{"formula": "ThTl2F6", "sg": "P-62m", "case": "neutral Tl interstitial, 27-atom cell, from the pure elements", "xc": "HSE", "remark": "doubtful: it includes the strain energy of another functional's geometry", "energy of formation [eV]": 2.28}
{"formula": "Y5Ga3", "sg": "C2/m", "case": "neutral V_Y defect (site 3 of 4), simulation box of 32 atoms", "xc": "GGA-PBEsol", "density of states within about 0.4 eV of the Fermi energy [states/eV per atom]": 1.029}
{"formula": "Mn6Fe4CoGe", "sg": "Amm2", "xc": "PET-OMat-S (machine-learned potential)", "incompressibility [GPa]": 166}
{"formula": "MgCd2S3", "sg": "Cm", "case": "neutral V_Cd defect (site 2 of 4), relative to the pure elements, supercell of 36 atoms", "xc": "r²SCAN", "energy of formation [eV]": 4.74}
{"formula": "CsAgBiCl6", "sg": "C2", "xc": "r2SCAN+rVV10", "ΔE_f [eV/atom]": -1.23}
{"formula": "K3Ag2F7", "sg": "Ccce", "case": "Zn substituting for Ag, 1 in 4", "xc": "GGA-PBEsol", "a [Å]": 6.055, "b-axis lattice constant [Å]": 21.29, "unit-cell parameter c [Å]": 6.054, "avg. dopant–NN distance (6 neighbors) [Å]": 2.009, "relative change in mean atomic volume [%]": -3.147}
{"formula": "InGa4N5", "sg": "Cm", "case": "Mn_Ga defect (site 3 of 4), substituted fraction x = 1/12", "xc": "PBE0-1/3", "net μ_spin per cell [μB]": 4, "highest spin moment of any atom [μB]": 3.499}
{"formula": "ScBi3O6", "sg": "P21/c", "xc": "r²SCAN", "ΔE_f [eV/atom]": -1.86}
{"formula": "Zr2VCN2", "sg": "Imm2", "case": "(010) surface, 9.0 Å film", "xc": "AM05", "remark": "doubtful: it includes the strain energy of another functional's geometry", "specific surface energy [J/m²]": 1.40}
{"formula": "(10-10)-oriented Ta2NbC3 surface", "sg": "P-3m1", "case": "10.9 Å thin film", "xc": "GGA-PBEsol", "density of states within about 0.2 eV of the Fermi energy [states/eV per atom]": 0.415}
{"formula": "(100)-oriented CaRhSb2 surface", "sg": "P4/nmm", "case": "4.3 Å thin film", "xc": "HSE", "remark": "doubtful: it includes the strain energy of another functional's geometry", "specific surface energy [J/m²]": 0.66}
{"formula": "CsICl6", "sg": "R-3m", "xc": "HSE", "theoretical largest eigenvalue gap in the neighborhood of the Fermi level [eV]": 2.859, "theoretical gap between the highest occupied and lowest unoccupied levels [eV]": 2.859}
{"formula": "Pd2Se3", "sg": "Cmcm", "case": "free-standing 2D crystal, 1-layer-thick film", "xc": "TASK", "E_vac − E_CBM [eV]": 4.09}
{"formula": "La9Al3O2", "sg": "P-3m1", "case": "N_O defect, substituted fraction x = 1/4", "xc": "HSE", "energy of substitution [eV]": 2.58}
{"formula": "Y2InGaAl4", "sg": "P4/mmm", "xc": "HSEsol", "density of states within about 0.4 eV of the Fermi energy [states/eV per atom]": 0.281, "mixing enthalpy with respect to P4/mmm YGaAl2 and P4/mmm YInAl2 [meV/atom]": 2.375}
{"formula": "CsRbK2Cl4", "sg": "P2/m", "case": "neutral Cl_i defect, relative to the pure elements, supercell of 32 atoms", "xc": "MS-B86bl", "remark": "doubtful: it includes the strain energy of another functional's geometry", "energy of formation [eV]": 1.52}